DFT results

Formula & Space group & Case & Functional & Result \\
\hline
orthorhombic O$_{6}$RbW$_{2}$ & No. 51 & (1 0 0) surface & r²SCAN & adsorption energy of the undissociated H$_{2}$ molecule with the r²SCAN meta-GGA -0.09 eV \\
trigonal Cs$_{2}$CuSc$_{3}$Se$_{6}$ & No. 150 & - & r2SCAN+rVV10 & calculated density 4.53 g/cc; energy relative to the most stable decomposition products 55 meV per atom; cohesive energy of the solid 4.52 eV atom⁻¹ \\
trigonal CaMgPbTe$_{3}$ & No. 156 & hydrogen at an interstitial site & the study of a defect (r2SCAN+rVV10, against HSE06's band edges) & formation energy of the defect with the Fermi level at mid-gap, under growth conditions that favour it 1.73 eV \\
LiPb3SiSe4Br3 & P63 & (10-10) surface, another cut & r²SCAN & surface energy 0.2 J/m^2 \\
triclinic AlAuB$_{4}$Cd$_{4}$F$_{28}$ & No. 2 & - & HSE06 & theoretical minimum direct band gap 3.36 eV; theoretical E$_{gap}$ with SO coupling 3.40 eV \\
monoclinic ordered Ba$_{0.5}$Sr$_{0.5}$AlGeN$_{3}$ & No. 4 & - & DD-RSH-CAM & theoretical fundamental gap at the DD-RSH-CAM level 4.73 eV \\
triclinic Be$_{5}$Cd$_{23}$S$_{30}$Tl$_{2}$ & No. 1 & (1 0 2) surface & r²SCAN & surface energy 0.5 J/m^2 \\
orthorhombic LuS$_{3}$Y & No. 62 & - & HSE06 & theoretical minimum direct band gap 3.41 eV; theoretical E$_{gap}$ with SO coupling 3.03 eV \\
hexagonal GeNaP & No. 186 & (0001) surface & r2SCAN+rVV10 & surface energy 0.7 J/m^2 \\
tetragonal KO$_{6}$RaSbZr & No. 129 & - & HSE06 & theoretical minimum direct band gap 4.85 eV \\
orthorhombic LuNi & No. 62 & - & r²SCAN & calculated density 10.53 g/cc; energy relative to the most stable decomposition products -48 meV per atom; cohesive energy of the solid 4.94 eV atom⁻¹; electronic DOS g(E$_{F}$) 0.58 per eV per atom \\
orthorhombic Ba$_{6}$O$_{2}$SnZn & No. 44 & (0 1 0) surface & RPBE & energy of nitrogen adsorption with the revised Perdew–Burke–Ernzerhof (RPBE) functional -0.75 eV \\
PbZn2O4 & P4122 & - & r2SCAN+rVV10 & V/N 12 Å3/atom \\
rhombohedral ordered IrAsTe$_{0.375}$Se$_{0.625}$ & No. 146 & - & r2SCAN+rVV10 & V/N 18 Å3/atom \\
tetragonal Mo$_{4}$OsRuSi$_{2}$ & No. 99 & - & GGA-PBEsol & calculated density 10.66 g/cc; energy relative to the most stable decomposition products 249 meV per atom; electronic DOS g(E$_{F}$) 0.64 per eV per atom \\
orthorhombic Al$_{2}$Ge$_{6}$Sc$_{3}$TeZr$_{6}$ & No. 59 & - & r2SCAN+rVV10 & V/N 20 Å3/atom \\